Computed values

1. theta-aluminum oxide [C2/m, #12], complex formed by an interstitial H atom and a Hf substitutional on Al ($\mathrm{H_{i}}$–$\mathrm{Hf_{Al}}$), charge -1, spin 1/2, on the Al site with 6 O at a mean 1.93 Å, about Cs symmetry, nucleus: Al with 6 O at 1.86 to 2.06 Å, 3.13 Å from the atom with the most spin, mean of 2 alike: r2SCAN on HSE06 geometries quadrupole coupling eQVzz/h of ²⁷Al 4.90 MHz, net spin on the atom (in its Voronoi cell) 0.004 electrons
2. monoclinic ZrO2 [P21/c], Al on Zr's site next to N on O's site, charge +3, spin 1/2, on the O site with 3 Zr at a mean 2.09 Å, about C1 symmetry, nucleus: Al with 4 O at 1.81 to 1.89 Å and 1 N at 1.92 Å, part of the defect, 1.92 Å from the atom with the most spin: DD-PBE0 on HSE06 geometries quadrupole coupling eQVzz/h of ²⁷Al 11.1 MHz, net spin on the atom (in its Voronoi cell) 0.011 electrons
3. aluminum nitride, complex formed by an Al vacancy and a Be substitutional on Al ($\mathrm{V_{Al}}$–$\mathrm{Be_{Al}}$), charge -1, spin 3/2, about Cs symmetry, nucleus: Al with 4 N at 1.87 to 1.89 Å, 5.02 Å from the atom with the most spin: DD-PBE0 on HSE06 geometries (remark: a state with opposed spins is lower; the ground state is unsure; the sign means little, as η is near 1) quadrupole coupling eQVzz/h of ²⁷Al -2.91 MHz
4. HZO [Pc, #7], complex formed by a F substitutional on O and an Al substitutional on Hf ($\mathrm{F_{O}}$–$\mathrm{Al_{Hf}}$), polar orthorhombic phase, Hf and Zr in alternate (001) planes, charge +1, spin 1/2, on the O site with 2 Hf and 1 Zr at a mean 2.11 Å, about C1 symmetry, nucleus: Al with 5 O at 1.84 to 1.96 Å, part of the defect, 1.96 Å from the atom with the most spin: DD-PBE0 on HSE06 geometries (remark: a lower, rearranged state exists; the sign means little, as η is near 1) quadrupole coupling eQVzz/h of ²⁷Al 3.95 MHz
5. 4H-silicon carbide [P6$_3$mc, #186], complex formed by a Si-on-C antisite and an Al substitutional on Si ($\mathrm{Si_{C}}$–$\mathrm{Al_{Si}}$), 4H polytype, charge 0, spin 1/2, on the quasi-cubic site of C and the quasi-cubic site of Si, about C3v symmetry, nucleus: Al with 3 C at 1.93 Å and 1 Si at 2.36 Å, part of the defect, 2.36 Å from the atom with the most spin: HSE06 hybrid DFT quadrupole coupling eQVzz/h of ²⁷Al 19.4 MHz, field-gradient asymmetry η 0.00, net spin on the atom (in its Voronoi cell) 0.123 electrons, net s spin on the atom (in its PAW sphere) -0.001 electrons, net p spin on the atom (in its PAW sphere) 0.041 electrons, net d spin on the atom (in its PAW sphere) 0.022 electrons
6. monoclinic hafnia [P2$_1$/c, #14], complex formed by an In substitutional on Hf and an Al substitutional on Hf ($\mathrm{In_{Hf}}$–$\mathrm{Al_{Hf}}$), charge -1, spin 1/2, about C1 symmetry, nucleus: Al with 6 O at 1.84 to 2.18 Å, part of the defect, 1.87 Å from the atom with the most spin: DD-PBE0 on HSE06 geometries (remark: this charge is never the stable one) quadrupole coupling eQVzz/h of ²⁷Al -4.37 MHz, net spin on the atom (in its Voronoi cell) -0.005 electrons
7. beta-silicon nitride, complex formed by a Hf substitutional on Si and an Al substitutional on Si ($\mathrm{Hf_{Si}}$–$\mathrm{Al_{Si}}$), charge 0, spin 1/2, about Cs symmetry, nucleus: Al with 4 N at 1.79 to 1.86 Å, part of the defect, 1.86 Å from the atom with the most spin: r2SCAN on HSE06 geometries quadrupole coupling eQVzz/h of ²⁷Al -8.52 MHz, net spin on the atom (in its Voronoi cell) -0.004 electrons